Crystal, Space group, System, Method, Result
Sc2AlRu3, P-3m1, -, WC, density of states within about 0.4 eV of the Fermi level 0.866 states/eV per atom
Ti2VCN2, P3m1, -, DFT-r2SCAN, density of states within about 0.4 eV of the Fermi level 0.433 states/eV per atom
delta-Ni2Al3, -, -, DFT (LDA), density of states within about 0.4 eV of the Fermi level 0.291 states/eV per atom
MnPtPd2Ni4, P4mm, "point defect Ir_Pt, site fraction 1/4", r2SCAN+rVV10, density of states within about 0.4 eV of the Fermi level 0.907 states/eV per atom; spin polarisation near the Fermi level -55.37 %; net spin moment of the cell 33.32 μB; largest spin moment on one atom 3.830 μB
W3MoGeSi7, Pmm2, "neutral Ge-on-W antisite (next to 1 Ge and 9 Si), 24-atom cell", LAK, density of states within about 0.4 eV of the Fermi level 0.267 states/eV per atom
Mo5Ge3, I4/mcm, -, RPBE, density of states within about 0.4 eV of the Fermi level 0.678 states/eV per atom
Mg2AgZn, Fm-3m, "neutral point defect Mg_Zn, 32 atoms/cell", DFT-PBE, density of states within about 0.4 eV of the Fermi level 0.283 states/eV per atom
Ag3As (silver arsenide), P63/mmc, "neutral point defect As_i, 24 atoms/cell", DFT-r2SCAN, density of states within about 0.4 eV of the Fermi level 0.294 states/eV per atom